α-cristobalite SiO2(101) with 4.9 single silanols per nm², band of the Si-O stretch of OH bonded to Si (the lower in wavenumber of 2 such; 2 modes per cell) at the reacting site after the step O-H* + Mo(NMe2)4 → O-Mo(NMe2)3* + HNMe2, 1.6 nm² cell; r2SCAN+rVV10 (remark: not checked against measurements; the product may have lower forms); IIR per cell (E ⊥ surface) 57 km/mol
Mo(110)-(2×1)-O surface, 0.5 ML O in threefold hollows, band of the C-H stretch of CH3 bonded to N (the higher in wavenumber of 2 such; one mode per cell) at the reacting site after the step SiMe3(NMe2) → SiMe3* + NMe2*, 1.1 nm² cell; r2SCAN+rVV10 (remark: not checked against measurements; the product may have lower forms); IIR per cell (E ⊥ surface) 12 km/mol
pristine Ru(0001) slab, band of the C-O stretch of O bonded to C and Ru (the higher in wavenumber of 2 such; one mode per cell) at the reacting site after the step W(CO)6 → W(CO)5* + CO*, 1.0 nm² cell; r2SCAN+rVV10 (remark: not checked against measurements; the product may have lower forms); IIR per cell (E ⊥ surface) 1.6 km/mol
NH2/NH-terminated β-Si3N4(0001) (6.0 NH2 nm⁻², 6.0 NH nm⁻²), band of the O-C stretch of CH3 bonded to O (2 modes per cell) at the reacting site after the step N-H* + SiPh(OMe)3 → N-SiPh(OMe)2* + MeOH, 1.5 nm² cell; rev-vdW-DF2 (remark: not checked against measurements; the product may have lower forms); IIR per cell (E ⊥ surface) 63 km/mol
bare (0001) surface of hexagonal La2O3, band of the C-H stretch of CH3 bonded to N (the 3rd highest in wavenumber of 3 such; one mode per cell) at the reacting site after the step SiMe3(NMe2) → SiMe3* + NMe2*, 1.2 nm² cell; r2SCAN+rVV10 (remark: not checked against measurements; the product may have lower forms); IIR per cell (E ⊥ surface) 8.1 km/mol
bare p(2x2) Si(100) slab with buckled Si–Si dimers, band of the symmetric C-H stretch of CH3 bonded to Si (3 modes per cell) at the reacting site after the step SiMe3Cl → SiMe3* + Cl*, 1.2 nm² cell; GGA-PBEsol (remark: not checked against measurements; the product may have lower forms); IIR per cell (E ⊥ surface) 1.6 km/mol
hydroxylated m-HfO2(-111) with 2.3 terminal and 2.3 bridging OH groups per nm², band of the O-H stretch of hydrogen-bonded OH bonded to two Hf (3 modes per cell) at the reacting site before the step O-H* + TiCl4 → O-TiCl3* + HCl, 1.3 nm² cell; GGA-PBEsol (remark: not checked against measurements); IIR per cell (E ⊥ surface) 140 km/mol
amorphous InGaZnO4 surface with 6.9 OH groups per nm², band of the antisymmetric deformation of CH3 bonded to C (mixed with the scissor of CH2 bonded to C and N; 4 modes per cell) at the reacting site before the step O-SiH2(NEt2)* + H2O → O-SiH2(OH)* + HNEt2 (earlier: SiH2(NEt2)2 binds at O-H and loses NEt2 as HNEt2), 1.2 nm² cell; GGA-PBEsol (remark: not checked against measurements; one small patch, and a learned potential made the glass); IIR per cell (E ⊥ surface) 5.3 km/mol
α-Al2O3(0001) surface without adsorbates, band of the rock of CH3 bonded to Si (mixed with the antisymmetric Si-C stretch of CH3 bonded to Si; the 2nd highest in wavenumber of 4 such; one mode per cell) at the reacting site after the step SiMe3Cl → SiMe3* + Cl*, 1.4 nm² cell; GGA-PBEsol (remark: not checked against measurements; other bonds also changed, which the equation doesn't show; the product may have lower forms; rough, from few k-points); in-plane IR intensity per cell (x + y) 70 km/mol
SH/H-terminated Ge(100)-(2×1) (one of each per dimer, all SH on the same side of the dimer row), band of the Hf-N stretch of N bonded to two C and Hf (mixed with the rock of CH3 bonded to N; symmetric N-C stretch of CH3 bonded to N; 2 modes per cell) at the reacting site after the step S-H* + Hf(NMe2)4 → S-Hf(NMe2)3* + HNMe2, 1.3 nm² cell; GGA-PBEsol (remark: not checked against measurements; the product may have lower forms); IIR per cell (E ⊥ surface) 2.9 km/mol